compound	symmetry	case	method	remark	result
gaseous AlH2(NHMe)	-	name: dihydrido(methylamido)aluminium	CCSD(T)//ωB97X-D3(BJ)	not checked against measurements	adiabatic IE 8.74 eV
Si(100)-(2×1)-H with singly H-terminated dimer atoms	-	reaction Si-H* + SiH2I2 → Si-SiH2I* + HI (ligand exchange on a hydrogen-ended surface), 1.18 nm² cell	ωB97M-V//r2SCAN+rVV10	not checked against measurements	transition-state energy relative to the adsorbed state 1.69 eV; TS energy vs. separated reactants 1.19 eV; barrier for the back reaction of the adsorbed products 1.03 eV; overall energy barrier including desorption (largest rise from any state to a later one) 1.69 eV
freestanding monolayer h-BN with adsorbed W(CO)₆	-	coverage 0.74 per nm², intact	ωB97M-V//r2SCAN+rVV10	not checked against measurements	adsorbate binding energy E_b (more negative = stronger binding) -0.44 eV
antipolar orthorhombic (Pbca) Hf0.5Zr0.5O2 with Te on 6.25% of the cation sites	-	stress-free, one quasi-random Hf15Zr15Te2O64 cell	LDA	not checked against measurements	shortest cell edge in the pseudocubic setting 4.985 Å; b_pc (a_pc ≤ b_pc ≤ c_pc) 5.036 Å; longest pseudocubic lattice constant 5.207 Å
bare MgO(100) surface	-	O atom (in CHO2; bonded to C, and to Mg of the surface; accepting an H bond from O; one of 2 alike) of reacted HCOOH (split into CHO2 (on Mg) and H (on O)), coverage 0.71 per nm²	PBEsol ΔSCF on r2SCAN+rVV10 geometries	other products may be lower	BE(O 1s) relative to E_vac of the surface prior to adsorption (single-line experimental calibration) 536.43 eV; E_B(O 1s) − E_B(substrate O 1s) 2.39 eV
non-crystalline InGaZnO₄	-	O atom (bonded to 1 In and 2 Ga at 1.85 to 2.06 Å), defect-free, quenched sample 4	r2SCAN with semicore states	such values missed their lab check; a learned potential made the glass	nuclear quadrupole coupling constant C_Q of ¹⁷O 2.81 MHz
bare (010) surface of NiSi (space group Pnma, b < a and b < c)	-	F atom (in F3Si; bonded to Si; one of 3 alike) of reacted SiF4 (split into F3Si (on Si) and F (on Si)), coverage 0.89 per nm²	r2SCAN+rVV10	the thin slab distorts; the surface is metastable, as it has a lower form; other products may be lower	F–Si bond length 1.59 Å; height z (z = 0 at the top heavy atom of the adsorbate-free surface) 2.5 Å
aqueous conversion of [Co(C2H6O7P2)(H2O)4] (octahedral, quartet, ligand bound by 2 phosphoryl O, protonated at alcohol O and phosphoryl O ×2) to [Co(C2H6O7P2)(H2O)5] (octahedral, quartet, ligand bound by 1 phosphoryl O, protonated at alcohol O and phosphoryl O ×2)	-	balanced by liquid water; ligand, in any protonation state: 1-hydroxyethane-1,1-diphosphonate	ωB97M-V/SMD//B3LYP-D4 with 12 explicit outer waters and a learned potential's vibrations	not checked against measurements; unsure by about 10 kJ/mol	ΔG⦵ at 25 °C 20.0 kJ mol⁻¹
Al2O3	R-3c	cleavage through a sheet of interstitial H in the (01-12) plane, corundum-type structure, 8.2 H per nm² or 2 per primitive cell of the plane, neutral cell, cut between atomic planes 1.35 Å apart, with O outermost on both sides	HSE06 on r2SCAN geometries	not checked against measurements; may depend on the slab's thickness	segregation energy per H atom from the bulk to the relaxed fracture surface (negative for an embrittler) -1.70 eV; change in relaxed work of separation ΔW_sep/W_sep,0 relative to the pure crystal -61.3 %; relaxed W_sep (total for the two surfaces) 1.407 J m-2
free pair of neutral nitrogen and nickel atoms	-	lowest electronic state found, relative to the separate atoms	scalar-relativistic PBE0	not checked against measurements	pair potential V(r) at r = 0.9 Å 33.05 eV; pair potential V(r) at r = 1 Å 17.96 eV; pair potential V(r) at r = 1.1 Å 8.799 eV; pair potential V(r) at r = 1.2 Å 3.328 eV; pair potential V(r) at r = 1.3 Å 0.232 eV; pair potential V(r) at r = 1.4 Å -1.362 eV
paired Y_Hf and V_O at the 180° DW on (010) in o-Hf₀.₅Zr₀.₅O₂ (Pca2_1)	-	with the tetragonal pattern reversed and the polar layers in register, which is locally Pbca, cations ordered in planes that alternate along c, charge +1, defect at (0, 0, 0) and (-0.25, -0.25, 0.25) of the non-polar parent's cell, 3-fold O site, one defect per 53 Å² of wall	r2SCAN+rVV10	not checked against measurements; uncorrected for its images' field, which can attract the wall; the defect changes its form as the wall passes	absolute value of the defect energy difference between the two domains 0.000 eV
W(O)H⁺ + O + 2e⁻ channel in electron ionization of gaseous WO₂H	-	-	B2GP-PLYP-D3(BJ)//ωB97X-D3(BJ)	not checked against measurements	thermochemical threshold at 0 K 15.32 eV
amorphous SiO₂ with 4.1 OH/nm²	-	reaction O-H* + HfCp(NMe2)3 → O-Hf(C5H5)(NMe2)2* + HNMe2 (HfCp(NMe2)3 = (cyclopentadienyl)tris(dimethylamido)hafnium) at a full inhibitor layer of 1,2,4-triazole (bound by triazole + OH* → C2H2N3* + H2O; 3.4 per nm²), less one molecule per cell,, 1.45 nm² cell	ωB97M-V//r2SCAN+rVV10	not checked against measurements; from a constrained structure, not a true saddle; one patch of a glass that a learned potential made; the slab has a lower form	apparent activation energy relative to the separated reactants -0.83 eV; ΔE‡ (from the adsorbed state) 0.21 eV; ΔE_TS, inhibited minus uninhibited surface, each at its best site 0.88 eV
gas-phase reaction Ir(CO)3(NO) → Ir(CO)2(NO) + CO	-	-	PBE0-D3(BJ)	-	d(Ir-C) to the leaving ligand in the reactant 1.926 Å; sum of Wiberg-Mayer bond orders to the leaving ligand 0.76; k_rel (relaxed force constant) of the bond undergoing dissociation 281 N/m; atoms-in-molecules (AIM) charge on the leaving ligand in the reactant -0.12 e; vertical bond dissociation energy, electronic energy only 193 kJ mol⁻¹
cleavage of the AuCl–N₂ bond in gas-phase AuCl(N₂)	-	-	r2SCAN-D4//ωB97X-D3(BJ)	not checked against measurements	0 K bond dissociation energy 1.48 eV
InP (F-43m) at a substitutional S doping level of 7.3×10²⁰ cm⁻³ (P-site dopant fraction x = 3.7%)	-	periodic array of neutral dopants, at the undoped r2SCAN+rVV10 lattice, no spin-orbit coupling	r2SCAN	not checked against measurements	shift of the lowest split CBM level upon doping -0.146 eV; spectral weight of the lowest level formed by splitting of the conduction band edge E_c 92 %; dopant-induced shift of the second-lowest CBM sublevel 0.552 eV; unfolded spectral weight of the second-lowest component of the split conduction band minimum 7 %
romarchite (tin monoxide)	-	Na-for-Sn substitution	DD-RSH-CAM + a hydrogenic model with r2SCAN's band mass	an unsure finite-size correction; the host's gap may be too wide; this method missed its lab check	trap level E_t − E_v (0/-) 0.11 eV; trap depth E_c − E_t (0/-) 0.39 eV
Mo native oxide, modeled as a-MoO₃ with 4.1 OH/nm²	-	reaction O-H* + MoOF4 → O-MoOF3* + HF, 1.46 nm² cell, gas at 10 Pa	transition-state theory on rev-vdW-DF2//r2SCAN+rVV10	this method missed its lab check on sticking probabilities; a lower path may exist; from a constrained structure, not a true saddle; one patch of a glass that a learned potential made; with estimated vibrations	activation energy of the reaction from the adsorbed state, from the local Arrhenius slope at 250 °C 0.62 eV; log k (base 10, k in s⁻¹) for the surface reaction from the adsorbed state at 250 °C 7.0; log10 of the probability of reaction per gas-surface collision at 250 °C -3.4
polar orthorhombic (Pca21) ZrO2 with Ti on 6.25% of the cation sites	-	stress-free, one quasi-random Zr30Ti2O64 cell, uniform polarization reversal with oxygen crossing the cation planes, through Pbcm	HSE06 on r2SCAN+rVV10 geometries	-	theoretical energy gap (at the transition state) 4.8 eV
the gas-phase dissociation RhBr(CO) → Rh(CO) + Br	-	-	PBE0-D3(BJ)//ωB97X-D3(BJ)	not checked against measurements	0 K bond dissociation energy 2.90 eV
Al(CH₂CHCH₂)I₂(ads) → AlI₂(ads) + CH₂CHCH₂(ads) on mixed-terminated (Al/Ir) IrAl(110)	-	-	harmonic transition-state theory on RPBE//rev-vdW-DF2	-	log10 k_f(200 °C) in s⁻¹ 6.5; log10 k_f(300 °C) in s⁻¹ 7.8; log10 k_f(400 °C) in s⁻¹ 8.6; log10 of the backward rate constant in site⁻¹ s⁻¹ at 300 °C and unit coverages 5.4; log10 of the fraction of gas-phase collisions with the surface that lead to reaction at 300 °C 0.0
lithium copper silicide LiCu₂Si	Fm-3m, #225	averaged over orientations, single crystal with fully diffuse surfaces	r2SCAN + a Boltzmann size-effect model	not checked against measurements; its bulk resistivity comes from a calculation that missed its lab check	electrical resistivity at T = 295 K for a square cross-section interconnect line with 5 nm width 23.1 micro-ohm cm; electrical resistivity at T = 295 K for a square cross-section interconnect line with 10 nm width 14.2 micro-ohm cm; electrical resistivity at T = 295 K for a square cross-section interconnect line with 20 nm width 9.70 micro-ohm cm; electrical resistivity at T = 295 K for a square cross-section interconnect line with 50 nm width 6.97 micro-ohm cm
intermetallic HfIrSn	P-62m, #189	r2SCAN structure	r2SCAN+SOC + Boltzmann transport with a constant mean free path	not checked against measurements	orbital contribution to the transverse MR ratio (3-axis avg., B·λ = 100 T·nm) 1.0 %; orbital contribution to the transverse MR ratio (3-axis avg., B·λ = 1000 T·nm) 41 %; longitudinal orbital MR ratio [ρ(B) − ρ(0)]/ρ(0) at Bℓ = 100 T nm, three-axis mean 0.26 %; longitudinal orbital MR ratio [ρ(B) − ρ(0)]/ρ(0) at Bℓ = 1000 T nm, three-axis mean 6.3 %
the reaction SiHI* → SiI* + H* on Si-terminated ZrSi2(021) (axes c < a < b)	-	-	harmonic transition-state theory on r2SCAN+rVV10//rev-vdW-DF2	the same calculation in rev-vdW-DF2 missed its lab check on barriers	log10 k_f(200 °C) in s⁻¹ 10.5; log10 k_f(300 °C) in s⁻¹ 10.9; log10 k_f(400 °C) in s⁻¹ 11.2; log10 of the backward rate constant in site⁻¹ s⁻¹ at 300 °C and unit coverages 5.1